Calculated properties

According to HSE06 hybrid DFT, Cu₂IrO₅ (#15) has a calculated minimum direct energy gap of 0.68 eV. At the r2SCAN+U level, NaNiF3 (Cmcm) shows an effective mass of electrons of 9.00 m0. According to r2SCAN meta-GGA, MoFe₂Pt (#119) has a mean Bader atomic volume of molybdenum of 13.8 Å^3, a mean Bader atomic volume of iron of 11.0 Å^3 and a mean Bader atomic volume of platinum of 18.6 Å^3. At the r2SCAN meta-GGA level, Hf4NiCuP2 (Pm) shows a cell volume per atom of 16 Å³ per atom.